Calculated properties

Task: estimate the DFT-r2SCAN result for AlB2-type MnB2.
Answer: vibrational free energy F_vib at T = 50 K 92 meV atom⁻¹, vibrational free energy F_vib at T = 100 K 91 meV atom⁻¹, vibrational free energy F_vib at T = 200 K 86 meV atom⁻¹, vibrational free energy F_vib at T = 298 K 75 meV atom⁻¹, vibrational free energy F_vib at T = 600 K 12 meV atom⁻¹ and vibrational free energy F_vib at T = 1000 K -124 meV atom⁻¹

Task: estimate the DFT-r2SCAN result for CaY2ZrO6 [R3].
Answer: vibrational free energy F_vib at T = 50 K 60 meV atom⁻¹, vibrational free energy F_vib at T = 100 K 59 meV atom⁻¹, vibrational free energy F_vib at T = 200 K 50 meV atom⁻¹, vibrational free energy F_vib at T = 298 K 34 meV atom⁻¹, vibrational free energy F_vib at T = 600 K -55 meV atom⁻¹ and vibrational free energy F_vib at T = 1000 K -228 meV atom⁻¹

Task: estimate the r2SCAN+rVV10 result for Ba5Sb2O2 [P4/mmm].
Answer: vibrational free energy F_vib at T = 50 K 20 meV atom⁻¹, vibrational free energy F_vib at T = 100 K 13 meV atom⁻¹, vibrational free energy F_vib at T = 200 K -17 meV atom⁻¹, vibrational free energy F_vib at T = 298 K -58 meV atom⁻¹, vibrational free energy F_vib at T = 600 K -228 meV atom⁻¹ and vibrational free energy F_vib at T = 1000 K -512 meV atom⁻¹

Task: estimate the r2SCAN+rVV10 result for Sn2SiS4 [P21/c].
Answer: vibrational free energy F_vib at T = 50 K 39 meV atom⁻¹, vibrational free energy F_vib at T = 100 K 34 meV atom⁻¹, vibrational free energy F_vib at T = 200 K 14 meV atom⁻¹, vibrational free energy F_vib at T = 298 K -16 meV atom⁻¹, vibrational free energy F_vib at T = 600 K -148 meV atom⁻¹ and vibrational free energy F_vib at T = 1000 K -382 meV atom⁻¹